Within r2SCAN on r2SCAN+rVV10 geometries, an unsupported 6-cation-layer Hf0.5Zr0.5O2 (001) slab cleaved from the tetragonal P42/nmc phase (2 NH3 adsorbed on each side of the slab per 26 Å² cell, Hf and Zr on alternating planes, indexed to a 3.6 × 3.6 × 5.2 Å bulk cell) (remark: not checked against measurements) is found to have a total energy of the corresponding bulk phase relative to the bulk m-phase (P21/c) of 113.7 meV per cation.
an unsupported 6-cation-layer HfO2 (110) slab cleaved from the tetragonal P42/nmc phase (indices for (a, b, c) = (3.6, 3.6, 5.2) Å, 2 HF(ads) per 26 Å² on each side) was studied in PBEsol on r2SCAN+rVV10 geometries (remark: not checked against measurements), where its total energy of the corresponding bulk phase relative to the bulk m-phase (P21/c) equals 134.8 meV per cation.
Within r2SCAN on r2SCAN+rVV10 geometries, an unsupported (111) nanosheet comprising 2 cationic layers of orthorhombic Pca21-ZrO2 (polar c axis, 1×2 supercell, 1 O²⁻ added to the positive surface and as many removed from the negative surface per 92 Å² cell, surfaces labeled by the as-cut polarization) (remark: not checked against measurements) is found to have a total energy of the corresponding bulk phase relative to the bulk m-phase (P21/c) of 50.0 meV per cation.